Task: estimate the PBEsol (partly with r²SCAN force constants) + T-matrix and Boltzmann transport result for C-site Rh (RhC) in 4H-SiC (4H polytype, quasi-cubic (k) C site, charge +1, no free-carrier scattering, 1e20 defects/cm³) (remark: the same calculation in r2SCAN missed its lab check on dopants that give free carriers; the defect's scattering is probably a little low; from a small supercell, whose images affect the defect strongly).
Answer: mean phonon-defect scattering rate from the force-constant change alone (2 THz) 0.36 ns⁻¹, mean phonon-defect scattering rate from the force-constant change alone (3 THz) 5.5 ns⁻¹, mean phonon-defect scattering rate from the force-constant change alone (4 THz) 72 ns⁻¹, mean phonon-defect scattering rate from the force-constant change alone (6 THz) 61 ns⁻¹, mean phonon-defect scattering rate from the force-constant change alone (8 THz) 140 ns⁻¹ and mean phonon-defect scattering rate from the force-constant change alone (12 THz) 120 ns⁻¹

Task: estimate the HSE06 (partly with r²SCAN force constants) + T-matrix and Boltzmann transport result for Be-site In (InBe) in wurtzite BeO (charge -1, no free-carrier scattering, 1e20 defects/cm³) (remark: the same calculation in r2SCAN missed its lab check on dopants that give free carriers; the defect's scattering is probably a little low; from a small supercell, whose images affect the defect strongly).
Answer: mean phonon-defect scattering rate from the force-constant change alone (3 THz) 3.7 ns⁻¹, mean phonon-defect scattering rate from the force-constant change alone (4 THz) 15 ns⁻¹, mean phonon-defect scattering rate from the force-constant change alone (6 THz) 250 ns⁻¹, mean phonon-defect scattering rate from the force-constant change alone (8 THz) 210 ns⁻¹, mean phonon-defect scattering rate from the force-constant change alone (12 THz) 180 ns⁻¹ and mean phonon-defect scattering rate from the force-constant change alone (16 THz) 230 ns⁻¹

Q: What does PBEsol (partly with r²SCAN force constants) + T-matrix and Boltzmann transport give for Li at an interstitial site (Li(i)) in monoclinic Ga2O3 (charge +1, no free-carrier scattering, 1e20 defects/cm³) (remark: the same calculation in r2SCAN missed its lab check on dopants that give free carriers; the defect's scattering is probably a little low)?
A: The mean phonon-defect scattering rate from the force-constant change alone (1.5 THz) is 1.7 ns⁻¹, the mean phonon-defect scattering rate from the force-constant change alone (2 THz) is 13 ns⁻¹, the mean phonon-defect scattering rate from the force-constant change alone (3 THz) is 47 ns⁻¹, the mean phonon-defect scattering rate from the force-constant change alone (4 THz) is 61 ns⁻¹ and the mean phonon-defect scattering rate from the force-constant change alone (6 THz) is 66 ns⁻¹.

Q: What does r²SCAN + T-matrix and Boltzmann transport give for Pt at a substitutional site (PtC) in cubic diamond (C) (charge +2, no free-carrier scattering, 1e20 defects/cm³) (remark: this method missed its lab check on dopants that give free carriers)?
A: The mean phonon-defect scattering rate from the force-constant change alone (4 THz) is 0.15 ns⁻¹, the mean phonon-defect scattering rate from the force-constant change alone (6 THz) is 0.82 ns⁻¹, the mean phonon-defect scattering rate from the force-constant change alone (8 THz) is 2.9 ns⁻¹, the mean phonon-defect scattering rate from the force-constant change alone (12 THz) is 33 ns⁻¹, the mean phonon-defect scattering rate from the force-constant change alone (16 THz) is 170 ns⁻¹ and the mean phonon-defect scattering rate from the force-constant change alone (24 THz) is 98 ns⁻¹.

Task: estimate the r²SCAN + T-matrix and Boltzmann transport result for Si at a substitutional site (SiGe) in diamond-cubic Ge (#227) (neutral, 1e20 defects/cm³) (remark: this method missed its lab check).
Answer: mean phonon-defect scattering rate from the force-constant change alone (0.5 THz) 0.00020 ns⁻¹, mean phonon-defect scattering rate from the force-constant change alone (1 THz) 0.0039 ns⁻¹, mean phonon-defect scattering rate from the force-constant change alone (1.5 THz) 0.031 ns⁻¹, mean phonon-defect scattering rate from the force-constant change alone (2 THz) 0.52 ns⁻¹, mean phonon-defect scattering rate from the force-constant change alone (3 THz) 2.6 ns⁻¹ and mean phonon-defect scattering rate from the force-constant change alone (4 THz) 1.5 ns⁻¹

Q: What does HSE06 (partly with r²SCAN force constants) + T-matrix and Boltzmann transport give for Al-site Sb (SbAl) in sapphire (Al2O3) (charge +2, no free-carrier scattering, 1e20 defects/cm³) (remark: the same calculation in r2SCAN missed its lab check on dopants that give free carriers; the defect's scattering is probably a little low)?
A: The mean phonon-defect scattering rate from the force-constant change alone (2 THz) is 0.21 ns⁻¹, the mean phonon-defect scattering rate from the force-constant change alone (3 THz) is 1.2 ns⁻¹, the mean phonon-defect scattering rate from the force-constant change alone (4 THz) is 4.1 ns⁻¹, the mean phonon-defect scattering rate from the force-constant change alone (6 THz) is 28 ns⁻¹, the mean phonon-defect scattering rate from the force-constant change alone (8 THz) is 77 ns⁻¹ and the mean phonon-defect scattering rate from the force-constant change alone (12 THz) is 140 ns⁻¹.

Task: estimate the PBEsol (partly with r²SCAN force constants) + T-matrix and Boltzmann transport result for As-site Se (SeAs) in cubic BAs (charge +1, no free-carrier scattering, 1e20 defects/cm³) (remark: the same calculation in r2SCAN missed its lab check on dopants that give free carriers).
Answer: mean phonon-defect scattering rate from the force-constant change alone (1.5 THz) 0.0065 ns⁻¹, mean phonon-defect scattering rate from the force-constant change alone (2 THz) 0.020 ns⁻¹, mean phonon-defect scattering rate from the force-constant change alone (3 THz) 0.10 ns⁻¹, mean phonon-defect scattering rate from the force-constant change alone (4 THz) 0.62 ns⁻¹, mean phonon-defect scattering rate from the force-constant change alone (6 THz) 1.6 ns⁻¹ and mean phonon-defect scattering rate from the force-constant change alone (8 THz) 7.5 ns⁻¹

Task: estimate the HSE06 (partly with r²SCAN force constants) + T-matrix and Boltzmann transport result for H at an interstitial site (H(i)) in zinc-blende Ge0.5Si0.5 (ordered model, charge +1, no free-carrier scattering, 1e20 defects/cm³) (remark: the same calculation in r2SCAN missed its lab check on dopants that give free carriers; the real, disordered material conducts heat much less well; rough, as an atom is too loosely held to be harmonic).
Answer: mean phonon-defect scattering rate from the force-constant change alone (0.5 THz) 0.0019 ns⁻¹, mean phonon-defect scattering rate from the force-constant change alone (1 THz) 0.033 ns⁻¹, mean phonon-defect scattering rate from the force-constant change alone (1.5 THz) 0.27 ns⁻¹, mean phonon-defect scattering rate from the force-constant change alone (2 THz) 6.7 ns⁻¹, mean phonon-defect scattering rate from the force-constant change alone (3 THz) 46 ns⁻¹ and mean phonon-defect scattering rate from the force-constant change alone (4 THz) 16 ns⁻¹

Q: What does PBEsol (partly with r²SCAN force constants) + T-matrix and Boltzmann transport give for P-site Sn (SnP) in zinc-blende GaP (charge -1, no free-carrier scattering, 1e20 defects/cm³) (remark: the same calculation in r2SCAN missed its lab check on dopants that give free carriers; the defect's scattering is probably a little low)?
A: The mean phonon-defect scattering rate from the force-constant change alone (0.5 THz) is 0.0057 ns⁻¹, the mean phonon-defect scattering rate from the force-constant change alone (1 THz) is 0.11 ns⁻¹, the mean phonon-defect scattering rate from the force-constant change alone (1.5 THz) is 0.85 ns⁻¹, the mean phonon-defect scattering rate from the force-constant change alone (2 THz) is 7.9 ns⁻¹ and the mean phonon-defect scattering rate from the force-constant change alone (3 THz) is 57 ns⁻¹.

Q: What does HSE06 (partly with r²SCAN force constants) + T-matrix and Boltzmann transport give for Ga-site Fe (FeGa) in zinc-blende GaAs (#216) (neutral, 5 unpaired electrons, 1e20 defects/cm³) (remark: the same calculation in r2SCAN missed its lab check; leaves out scattering by the defect's spin or reorientation; the change in the bonds probably reaches beyond the atoms calculated)?
A: The mean phonon-defect scattering rate from the force-constant change alone (0.5 THz) is 0.019 ns⁻¹, the mean phonon-defect scattering rate from the force-constant change alone (1 THz) is 0.35 ns⁻¹, the mean phonon-defect scattering rate from the force-constant change alone (1.5 THz) is 2.4 ns⁻¹, the mean phonon-defect scattering rate from the force-constant change alone (2 THz) is 15 ns⁻¹, the mean phonon-defect scattering rate from the force-constant change alone (3 THz) is 17 ns⁻¹ and the mean phonon-defect scattering rate from the force-constant change alone (4 THz) is 3.0 ns⁻¹.

Q: What does HSE06 (partly with r²SCAN force constants) + T-matrix and Boltzmann transport give for In-site Hf (HfIn) in rhombohedral GaInZnO4 (#160) (ordered model, charge +1, no free-carrier scattering, 1e20 defects/cm³) (remark: the same calculation in r2SCAN missed its lab check on dopants that give free carriers; the defect's scattering is probably a little low; the real, disordered material conducts heat much less well)?
A: The mean phonon-defect scattering rate from the force-constant change alone (0.5 THz) is 0.0030 ns⁻¹, the mean phonon-defect scattering rate from the force-constant change alone (1 THz) is 0.045 ns⁻¹, the mean phonon-defect scattering rate from the force-constant change alone (1.5 THz) is 0.36 ns⁻¹, the mean phonon-defect scattering rate from the force-constant change alone (2 THz) is 3.5 ns⁻¹, the mean phonon-defect scattering rate from the force-constant change alone (3 THz) is 39 ns⁻¹ and the mean phonon-defect scattering rate from the force-constant change alone (4 THz) is 34 ns⁻¹.

Q: What does PBEsol (partly with r²SCAN force constants) + T-matrix and Boltzmann transport give for H at a substitutional site (HSi) in Si-I (charge +1, H relaxed off the site, like an interstitial beside a vacancy, no free-carrier scattering, 1e20 defects/cm³) (remark: the same calculation in r2SCAN missed its lab check on dopants that give free carriers; from a small supercell, whose images affect the defect strongly; rough, as an atom is too loosely held to be harmonic; sensitive to a small gap between the defect's levels)?
A: The mean phonon-defect scattering rate from the force-constant change alone (1 THz) is 64 ns⁻¹, the mean phonon-defect scattering rate from the force-constant change alone (1.5 THz) is 150 ns⁻¹, the mean phonon-defect scattering rate from the force-constant change alone (2 THz) is 330 ns⁻¹, the mean phonon-defect scattering rate from the force-constant change alone (3 THz) is 75 ns⁻¹, the mean phonon-defect scattering rate from the force-constant change alone (4 THz) is 120 ns⁻¹ and the mean phonon-defect scattering rate from the force-constant change alone (6 THz) is 110 ns⁻¹.

Task: estimate the r²SCAN + T-matrix and Boltzmann transport result for In-site Bi (BiIn) in cubic InP (#216) (neutral, 1e20 defects/cm³) (remark: this method missed its lab check).
Answer: mean phonon-defect scattering rate from the force-constant change alone (0.5 THz) 0.28 ns⁻¹, mean phonon-defect scattering rate from the force-constant change alone (1 THz) 7.9 ns⁻¹, mean phonon-defect scattering rate from the force-constant change alone (1.5 THz) 96 ns⁻¹, mean phonon-defect scattering rate from the force-constant change alone (2 THz) 43 ns⁻¹ and mean phonon-defect scattering rate from the force-constant change alone (3 THz) 15 ns⁻¹

Task: estimate the PBEsol (partly with r²SCAN force constants) + T-matrix and Boltzmann transport result for As on P's site in zinc-blende AlP (F-43m) (neutral, 1e20 defects/cm³) (remark: the same calculation in r2SCAN missed its lab check).
Answer: mean phonon-defect scattering rate from the force-constant change alone (1 THz) 0.0016 ns⁻¹, mean phonon-defect scattering rate from the force-constant change alone (1.5 THz) 0.010 ns⁻¹, mean phonon-defect scattering rate from the force-constant change alone (2 THz) 0.051 ns⁻¹, mean phonon-defect scattering rate from the force-constant change alone (3 THz) 1.0 ns⁻¹, mean phonon-defect scattering rate from the force-constant change alone (4 THz) 6.5 ns⁻¹ and mean phonon-defect scattering rate from the force-constant change alone (6 THz) 5.7 ns⁻¹

Task: estimate the HSE06 (partly with r²SCAN force constants) + T-matrix and Boltzmann transport result for P-site F (FP) in zinc-blende BP (#216) (charge +1, 1 unpaired electron, F relaxed off the site, no free-carrier scattering, 1e20 defects/cm³) (remark: the same calculation in r2SCAN missed its lab check on dopants that give free carriers; leaves out scattering by the defect's spin or reorientation; from a small supercell, whose images affect the defect strongly).
Answer: mean phonon-defect scattering rate from the force-constant change alone (1.5 THz) 0.41 ns⁻¹, mean phonon-defect scattering rate from the force-constant change alone (2 THz) 1.7 ns⁻¹, mean phonon-defect scattering rate from the force-constant change alone (3 THz) 89 ns⁻¹, mean phonon-defect scattering rate from the force-constant change alone (4 THz) 54 ns⁻¹, mean phonon-defect scattering rate from the force-constant change alone (6 THz) 140 ns⁻¹ and mean phonon-defect scattering rate from the force-constant change alone (8 THz) 150 ns⁻¹

Task: estimate the r²SCAN + T-matrix and Boltzmann transport result for N-site As (AsN) in 2H-AlN (neutral, 1e20 defects/cm³) (remark: this method missed its lab check).
Answer: mean phonon-defect scattering rate from the force-constant change alone (2 THz) 0.27 ns⁻¹, mean phonon-defect scattering rate from the force-constant change alone (3 THz) 1.7 ns⁻¹, mean phonon-defect scattering rate from the force-constant change alone (4 THz) 7.9 ns⁻¹, mean phonon-defect scattering rate from the force-constant change alone (6 THz) 140 ns⁻¹, mean phonon-defect scattering rate from the force-constant change alone (8 THz) 110 ns⁻¹ and mean phonon-defect scattering rate from the force-constant change alone (12 THz) 84 ns⁻¹

Task: estimate the r²SCAN + T-matrix and Boltzmann transport result for Si-site vanadium in beta-Si3N4 (#176) (charge -1, 2 unpaired electrons, no free-carrier scattering, 1e20 defects/cm³) (remark: this method missed its lab check on dopants that give free carriers; the defect's scattering is probably a little low; leaves out scattering by the defect's spin or reorientation; this method makes the pure crystal's conductivity far too high).
Answer: mean phonon-defect scattering rate from the force-constant change alone (2 THz) 0.89 ns⁻¹, mean phonon-defect scattering rate from the force-constant change alone (3 THz) 13 ns⁻¹, mean phonon-defect scattering rate from the force-constant change alone (4 THz) 22 ns⁻¹, mean phonon-defect scattering rate from the force-constant change alone (6 THz) 170 ns⁻¹, mean phonon-defect scattering rate from the force-constant change alone (8 THz) 160 ns⁻¹ and mean phonon-defect scattering rate from the force-constant change alone (12 THz) 110 ns⁻¹

Q: What does r²SCAN + T-matrix and Boltzmann transport give for Al-site Ti (TiAl) in zinc-blende AlAs (#216) (charge +1, no free-carrier scattering, 1e20 defects/cm³) (remark: this method missed its lab check on dopants that give free carriers; the defect's scattering is probably a little low)?
A: The mean phonon-defect scattering rate from the force-constant change alone (0.5 THz) is 0.025 ns⁻¹, the mean phonon-defect scattering rate from the force-constant change alone (1 THz) is 0.45 ns⁻¹, the mean phonon-defect scattering rate from the force-constant change alone (1.5 THz) is 2.7 ns⁻¹, the mean phonon-defect scattering rate from the force-constant change alone (2 THz) is 10 ns⁻¹, the mean phonon-defect scattering rate from the force-constant change alone (3 THz) is 45 ns⁻¹ and the mean phonon-defect scattering rate from the force-constant change alone (4 THz) is 44 ns⁻¹.

Q: What does PBEsol (partly with r²SCAN force constants) + T-matrix and Boltzmann transport give for N-site H (HN) in zinc-blende BN (charge -2, H relaxed off the site, like an interstitial beside a vacancy, no free-carrier scattering, 1e20 defects/cm³) (remark: the same calculation in r2SCAN missed its lab check on dopants that give free carriers; the defect's scattering is probably a little low; from a small supercell, whose images affect the defect strongly; rough, as a distortion around the defect is nearly unstable)?
A: The mean phonon-defect scattering rate from the force-constant change alone (3 THz) is 0.70 ns⁻¹, the mean phonon-defect scattering rate from the force-constant change alone (4 THz) is 3.3 ns⁻¹, the mean phonon-defect scattering rate from the force-constant change alone (6 THz) is 77 ns⁻¹, the mean phonon-defect scattering rate from the force-constant change alone (8 THz) is 76 ns⁻¹, the mean phonon-defect scattering rate from the force-constant change alone (12 THz) is 160 ns⁻¹ and the mean phonon-defect scattering rate from the force-constant change alone (16 THz) is 140 ns⁻¹.

Task: estimate the PBEsol (partly with r²SCAN force constants) + T-matrix and Boltzmann transport result for Ga-site Sr (SrGa) in wurtzite GaN (#186) (charge -1, no free-carrier scattering, 1e20 defects/cm³) (remark: the same calculation in r2SCAN missed its lab check on dopants that give free carriers; the defect's scattering is probably a little low; from a small supercell, whose images affect the defect strongly).
Answer: mean phonon-defect scattering rate from the force-constant change alone (1 THz) 0.32 ns⁻¹, mean phonon-defect scattering rate from the force-constant change alone (1.5 THz) 2.0 ns⁻¹, mean phonon-defect scattering rate from the force-constant change alone (2 THz) 10 ns⁻¹, mean phonon-defect scattering rate from the force-constant change alone (3 THz) 210 ns⁻¹, mean phonon-defect scattering rate from the force-constant change alone (4 THz) 69 ns⁻¹ and mean phonon-defect scattering rate from the force-constant change alone (6 THz) 35 ns⁻¹

Q: What does PBEsol (partly with r²SCAN force constants) + T-matrix and Boltzmann transport give for N on O's site in wurtzite ZnO (P63mc) (charge -1, no free-carrier scattering, 1e20 defects/cm³) (remark: the same calculation in r2SCAN missed its lab check on dopants that give free carriers; the defect's scattering is probably a little low; the longest shear waves are probably too slow)?
A: The mean phonon-defect scattering rate from the force-constant change alone (0.5 THz) is 0.0039 ns⁻¹ and the mean phonon-defect scattering rate from the force-constant change alone (1 THz) is 0.063 ns⁻¹.